{"compound": "CaMgP2O7", "space_group": "P-1", "system": "Li on Mg's site, in the growth that favours it most", "method": "r²SCAN with HSE06 band edges", "remark": "further charges may be stable", "formation energy with the Fermi level at midgap [eV]": -0.39}
{"compound": "Ba13Sn8Si6As22", "space_group": "I-42m", "system": "P on Si's site, site 4d at 0 0.5 0.25, in the growth that favours it most", "method": "r²SCAN+rVV10 with HSE06 band edges", "remark": "further charges may be stable", "formation energy with the Fermi level at midgap [eV]": 0.79}